## α-cristobalite SiO2(101) surface with 4.9 single silanol groups per nm², band of the O-H stretch of weakly hydrogen-bonded OH bonded to Si (one mode per cell) at the reacting site after the step O-HfI3* + H → O-HfI2* + HI (earlier: HfI4 binds at O-H and loses I as HI), slab model with a cell area of 1.6 nm²
PBEsol results
remark: not checked against measurements; the product may have lower forms
integrated IR absorption intensity per cell, polarised along the surface normal: 180 km/mol

## β-Si3N4(0001) surface terminated with 6.0 NH2 and 6.0 NH per nm², band of the antisymmetric Si-N stretch of N bonded to Hf and two Si (one mode per cell) at the reacting site before the step N-HfCl3* + N2H4 → N-HfCl2(NHNH2)* + HCl (earlier: HfCl4 binds at N-H and loses Cl as HCl), slab model with a cell area of 1.5 nm²
PBEsol results
remark: not checked against measurements
integrated IR absorption intensity per cell, polarised along the surface normal: 55 km/mol

## Si(001)-(2×1) slab with the remaining surface sites passivated by hydrogen, band of the rock of GeH3 bonded to Si (mixed with the motion of the slab's own bonds; 2 modes per cell) at the reacting site after the step Ge2H6(g) → GeH3* + GeH3* (at the two atoms of one dimer (bare Si and bare Sn)), slab model with a cell area of 2.4 nm²
PBEsol results
remark: not checked against measurements; the product may have lower forms; rough, from few k-points
per-cell infrared absorption intensity summed over x and y in the surface plane: 6.6 km/mol

## bare (-111) surface of monoclinic HfO2, band of the Hf-Cl stretch of Cl bonded to Hf (one mode per cell) at the reacting site after the step HfCl3* → HfCl2* + Cl* (earlier: HfCl4 dissociates at its bond to Cl), slab model with a cell area of 1.3 nm²
PBEsol results
remark: not checked against measurements; the product may have lower forms; less sure, as it couples to atoms that were held; rough, from few k-points
per-cell infrared absorption intensity summed over x and y in the surface plane: 57 km/mol

## hydroxylated α-Al2O3(0001), with 15.3 bridging OH per nm², band of the skeletal bend at C bonded to three C and Ru (the higher in wavenumber of 2 such; one mode per cell) at the reacting site after the step Ru(dmbd)(CO)3 → Ru(dmbd)(CO)2* + CO (dmbd = 2,3-dimethylbutadiene), 1.4 nm² cell
PBEsol results
remark: not checked against measurements; the product may have lower forms
integrated IR absorption intensity per cell, polarised along the surface normal: 0.2 km/mol

## amorphous InGaZnO4 with 6.9 OH/nm², band of the Ga-O stretch of O bonded to Ga, Hf, In and Zn (mixed with the Zn-O stretch of O bonded to Ga, Hf, In and Zn; one mode per cell) at the reacting site after the step O-HfCl3* + H2O → O-HfCl2(OH)* + HCl (earlier: HfCl4 binds at O-H and loses Cl as HCl), slab model with a cell area of 1.2 nm²
PBEsol results
remark: not checked against measurements; one small patch, and a learned potential made the glass; other bonds also changed, which the equation doesn't show; the product may have lower forms; rough, from few k-points
per-cell infrared absorption intensity summed over x and y in the surface plane: 280 km/mol